Simulation summary

compound, system, method, remark, quadrupole coupling C_Q of ¹⁷O [MHz], field-gradient asymmetry η
amorphous In-Ga oxide (In:Ga = 3:1), "O atom (bonded to 2 In and 1 Ga; 3.39 Å from the defect) at interstitial H (charge +1; as a hydroxyl; nearest metals In at 2.5 Å, In at 2.7 Å, In at 2.7 Å, In at 2.9 Å and In at 3.0 Å)", r2SCAN meta-GGA, such values missed their lab check; a learned potential made the glass; includes a lasting rearrangement of the glass, 5.47, 0.07
amorphous InGaZnO4, "O atom (bonded to 1 In and 2 Zn; to 1 In and 3 Zn without the defect; 3.34 Å from the defect) at interstitial H (charge -1; as a hydroxyl; nearest metals Zn at 2.3 Å, Ga at 2.4 Å, Zn at 2.6 Å, Ga at 2.7 Å and Zn at 2.7 Å)", r2SCAN meta-GGA, "such values missed their lab check; a learned potential made the glass; the structure isn't a minimum in HSE06; it may ionize in a larger cell; metals trap two of the electrons, and in HSE06 such forms are almost never as stable as charge +1; includes a lasting rearrangement of the glass", 2.92, 0.58